gas-phase silyl-transfer TS leading from the reactants MoO2I2 and Si2H6 to the products MoO2(SiH3)I and SiH3I, singlet reaction channel | ωB97X-D3(BJ) | forming Si–I bond length 2.86 angstrom | BO_Mayer(Si–I) of the forming bond 0.55
SiHCl3 + HI → SiHCl2I + HCl (gas-phase protonolysis) | ωB97X-D3(BJ) | Si-I distance (new bond, first product) 2.40 angstrom | MBO(Si–I) for the new bond in the first product 1.21 | Hirshfeld partial charge on the Si atom of the first product 0.30 e | length of the new hydrogen–chlorine bond in the second reaction product 1.28 angstrom | second-product Mayer bond order for the newly created H–Cl bond 0.99
TiI4 + SiCl4 → TiClI3 + SiCl3I TS (ligand exchange, gas phase), singlet reaction channel | ωB97X-D3(BJ) | forming Si–I bond length 2.66 angstrom | BO_Mayer(Si–I) of the forming bond 0.73
gaseous SiI(NMe2)2⁺, singlet, cation of: bis(dimethylamido)iodosilicon | ωB97X-D3(BJ) | r(Si-I) 2.336 angstrom | distance from central Si to ligand N 1.654 angstrom | I–Si–N angle 119 deg | ∠N–Si–N 122 deg
transition state of the gas-phase ligand exchange HfI4 + SiH3N(CH3)2 → Hf(N(CH3)2)I3 + SiH3I, singlet reaction channel | ωB97X-D3(BJ) | forming Si–I bond length 2.53 angstrom | BO_Mayer(Si–I) of the forming bond 0.85
product complex for the gas-phase ligand-exchange reaction MoO2I2 + Si2H6 → MoH(O)2I + SiH3SiH2I, singlet state | ωB97X-D3(BJ) | r_Si–I (bond formed during the reaction) 2.48 angstrom | MBO of the Si–I bond that forms in the reaction 0.97
gaseous SiI(NMe2)⁻, doublet, anion of: (dimethylamido)iodosilicon | ωB97X-D3(BJ) | r(Si-I) 2.734 angstrom | r(Si-N) 1.775 angstrom | I–Si–N angle 97 deg
the reactant complex of the gas-phase reaction HfI4 + SiF(OSiH3)3 → HfFI3 + SiI(OSiH3)3, singlet; second reactant: a molecular model of a fluoride; surface modeled: silica | ωB97X-D3(BJ) | r_Si–I (bond formed during the reaction) 3.72 angstrom | MBO of the Si–I bond that forms in the reaction 0.00
bimolecular gas-phase abstraction step SiH3 + SiH2I2 → SiH3I + SiH2I | ωB97X-D3(BJ) | length of the new silicon–iodine bond in the second reaction product 2.42 angstrom | second-product Mayer bond order for the newly created Si–I bond 1.14 | Si Hirshfeld charge (product 2) 0.28 e
gaseous SiI2 | PBE0-D3(BJ) | d(Si-I), centre to ligand 2.475 angstrom | intrinsic atomic orbital partial charge on the central silicon 0.24 e | QTAIM charge on the central Si 1.05 e
the gas-phase protolysis SiH2I2 + HCl → SiH2ClI + HI | ωB97X-D3(BJ) | Si–I interatomic distance for the bond that reacts in the first reactant 2.41 angstrom | Mayer bond order of the first reactant's reacting silicon–iodine bond 1.18 | first reactant's Hirshfeld charge on silicon 0.24 e | reacting H-Cl bond distance in reactant 2 1.28 angstrom | MBO(H–Cl) for the reacting bond in the second reactant 0.99
the transition state of the gas-phase ligand exchange TaI5 + SiH2Cl2 → TaClI4 + SiH2ClI, singlet path | ωB97X-D3(BJ) | forming Si–I bond length 2.73 angstrom | BO_Mayer(Si–I) of the forming bond 0.63
NbI5 + Si2H6 → NbHI4 + SiH3SiH2I TS (ligand exchange, gas phase), singlet reaction channel | ωB97X-D3(BJ) | forming Si–I bond length 2.65 angstrom | BO_Mayer(Si–I) of the forming bond 0.69
the product complex of the gas-phase ligand exchange SiH2I2 + AlH3 → SiH3I + AlH2I, singlet | ωB97X-D3(BJ) | r_Si–I (bond cleaved in the reaction) 3.79 angstrom | Mayer bond order for the silicon–iodine bond that undergoes cleavage in the reaction 0.04 | r_Al–H (bond cleaved in the reaction) 3.36 angstrom | Mayer bond order for the aluminum–hydrogen bond that undergoes cleavage in the reaction 0.00 | r_Si–H (bond formed during the reaction) 1.47 angstrom | MBO of the Si–H bond that forms in the reaction 0.95
the gas-phase ligand exchange SiHCl3 + SiH2I2 → SiCl3I + SiH3I | ωB97X-D3(BJ) | Si-I distance (new bond, first product) 2.39 angstrom | MBO(Si–I) for the new bond in the first product 1.24 | Hirshfeld partial charge on the Si atom of the first product 0.29 e | length of the new silicon–hydrogen bond in the second reaction product 1.48 angstrom | second-product Mayer bond order for the newly created Si–H bond 0.95 | Si Hirshfeld charge (product 2) 0.28 e
the transition state of the gas-phase reaction HfI4 + Si(OH)(OSiH3)3 → Hf(OH)I3 + SiI(OSiH3)3, singlet path; second reactant: a molecular model of a lone silanol; surface modeled: silica | ωB97X-D3(BJ) (remark: another of the model's groups binds in the highest saddle, which may lie too low) | forming Si–I bond length 2.78 angstrom | BO_Mayer(Si–I) of the forming bond 0.54
initial complex formed by CuI and Si2H6 en route to Cu(SiH3) and SiH3I via gas-phase silylation, singlet state | ωB97X-D3(BJ) | r_Si–I (bond formed during the reaction) 4.11 angstrom | MBO of the Si–I bond that forms in the reaction 0.02
gaseous SiI(NMe2), name: (dimethylamido)iodosilicon | ωB97X-D3(BJ) | r(Si-I) 2.487 angstrom | r(Si-N) 1.704 angstrom | I–Si–N angle 103 deg
ligand-exchange pathway from SiHCl3 + SiH2I2 to SiHCl2I + SiH2ClI in the gas phase | ωB97X-D3(BJ) | Si-I distance (new bond, first product) 2.40 angstrom | MBO(Si–I) for the new bond in the first product 1.21 | Hirshfeld partial charge on the Si atom of the first product 0.30 e | length of the new silicon–chlorine bond in the second reaction product 2.04 angstrom | second-product Mayer bond order for the newly created Si–Cl bond 1.18 | Si Hirshfeld charge (product 2) 0.30 e
product complex for the gas-phase ligand-exchange reaction MoO2I2 + SiH(CH3)3 → MoH(O)2I + SiI(CH3)3, singlet state | ωB97X-D3(BJ) | r_Si–I (bond formed during the reaction) 2.50 angstrom | MBO of the Si–I bond that forms in the reaction 0.91
the transition state of the gas-phase ligand exchange HfI4 + SiH2Cl2 → HfClI3 + SiH2ClI, singlet path | ωB97X-D3(BJ) | forming Si–I bond length 2.75 angstrom | BO_Mayer(Si–I) of the forming bond 0.62
first-order saddle point on the gas-phase potential energy surface for HfI4 + SiH(NH2)3 → HfHI3 + SiI(NH2)3, singlet path; second reactant: a molecular model of a hydride on nitride; surface modeled: silicon nitride | ωB97X-D3(BJ) (remark: another of the model's groups binds in the highest saddle, which may lie too low) | forming Si–I bond length 2.48 angstrom | BO_Mayer(Si–I) of the forming bond 0.94
the transition state of the gas-phase silylation TiI4 + Si2H6 → Ti(SiH3)I3 + SiH3I, singlet path | ωB97X-D3(BJ) | forming Si–I bond length 2.63 angstrom | BO_Mayer(Si–I) of the forming bond 0.69
SiH3N(CH3)2 + HI → SiH2IN(CH3)2 + H2 (gas-phase protonolysis) | ωB97X-D3(BJ) | Si-I distance (new bond, first product) 2.45 angstrom | MBO(Si–I) for the new bond in the first product 1.09 | Hirshfeld partial charge on the Si atom of the first product 0.32 e | bond length d_H-H (new bond in product 2) 0.76 angstrom | second-product Mayer bond order for the new H-H bond 1.00